Computed values

We ran PBEsol on Mg2Zn3CdO6 (space group Cm) and found that its mean nearest-neighbour (NN) distance of zinc for a coordination number of 4 is 1.991 Å and its mean nearest-neighbour (NN) distance of cadmium for a coordination number of 4 is 2.165 Å.